Computed values

Mo2MnFe3 (P63/mmc) by r2SCAN meta-GGA → Re(ε) at 633 nm -1.9, ε″(633 nm) 34
Pd3Ca2As2 (C2/m, #12) by r2SCAN meta-GGA → Re(ε) at 633 nm 1.4, ε″(633 nm) 14
CoCaGe3 (I4mm, #107) by r2SCAN meta-GGA → Re(ε) at 633 nm 0.37, ε″(633 nm) 21
TaNi2TeSe (Pnma) by r2SCAN+rVV10 → Re(ε) at 633 nm 3.9, ε″(633 nm) 19
Nb4InC3 (P63/mmc) by r2SCAN meta-GGA → Re(ε) at 633 nm 14, ε″(633 nm) 32
Cu2SrGeSi (I4mm, #107) by r2SCAN meta-GGA → Re(ε) at 633 nm 1.7, ε″(633 nm) 7.9
Zr3HfMg2N6 (C2/m, #12) by r2SCAN meta-GGA → Re(ε) at 633 nm 0.45, ε″(633 nm) 1.2
AlRh2La2 (C2/c, #15) by r2SCAN meta-GGA → Re(ε) at 633 nm 0.21, ε″(633 nm) 19
BiZnBaF (P4/nmm, #129) by r2SCAN+rVV10 → Re(ε) at 633 nm 18, ε″(633 nm) 2.4
Zn3Sr (Cmcm, #63) by r2SCAN meta-GGA → Re(ε) at 633 nm -5.4, ε″(633 nm) 14
Ni4Sc3B4C3 (I4/mmm, #139) by r2SCAN meta-GGA → Re(ε) at 633 nm 3.9, ε″(633 nm) 19
Au4Ba3P2 (C2/m, #12) by r2SCAN+rVV10 → Re(ε) at 633 nm 6.6, ε″(633 nm) 11